DFT results

PBEsol predicts that the (100) facet of cubic germanium monotelluride (film 6.0 angstroms in thickness) has a valence band maximum below the vacuum level of 4.02 eV. PW91 gives MnFeCo (Fmm2) a magnetic moment of 1.69 Bohr magnetons per atom. HSE06@PBE gives the (100) facet of alpha-LiSiNO (film 13.1 angstroms in thickness) a valence band maximum below the vacuum level of 7.00 eV. revPBE+D3(BJ) gives a neutral interstitial Li atom in hexagonal gallium(III) phosphide (Ga-rich environment, 36 atoms per supercell) (remark: doubtful: it includes the strain energy of another functional's geometry) an E<sub>form</sub> of 0.22 eV.